Computed values

Hg2STe (space group No. 31) (pressure: 1.5 GPa) was studied in Stillinger-Weber (force field), where its frequency of the lowest Γ-point optical mode (negative values denote imaginary frequencies) equals 39.17 cm-1. Within r2SCAN meta-GGA, Ga4Al2Sb3P3 (space group No. 156) is found to have a frequency of the lowest Γ-point optical mode (negative values denote imaginary frequencies) of 36.19 cm-1, an orientation-averaged phonon thermal conductivity at 300 K of 17.96 W/(m·K), a lattice thermal conductivity perpendicular to the c axis at 300 K of 21.58 W/(m·K) and an average lattice thermal conductivity of the isotopically pure crystal at 300 K of 18.34 W/(m·K). Within GGA-PBEsol, Ti2In (space group No. 63) ((001) biaxial strain, ε = -1.5%) is found to have a frequency of the lowest Γ-point optical mode (negative values denote imaginary frequencies) of 25.49 cm-1. Within HSE06+D3, Hf2SnS6 (space group P-3m1) (at 1 GPa) is found to have a frequency of the lowest Γ-point optical mode (negative values denote imaginary frequencies) of 18.45 cm-1. Within EAM (force field), Ta5Au (space group No. 65) (remark: doubtful: it relaxed to a cell whose proportions differ from the given one's by over 8%) is found to have a frequency of the lowest Γ-point optical mode (negative values denote imaginary frequencies) of 55.98 cm-1. Within DFT-LDA, CdZn2Te3 (space group No. 156) is found to have a frequency of the lowest Γ-point optical mode (negative values denote imaginary frequencies) of 31.12 cm-1. AsTe2 (space group No. 12) was studied in DFT-LDA, where its frequency of the lowest Γ-point optical mode (negative values denote imaginary frequencies) equals 47.94 cm-1. Within DFT-LDA, Li2Na2SeTe (space group No. 99) is found to have a frequency of the lowest Γ-point optical mode (negative values denote imaginary frequencies) of -132.3 cm-1.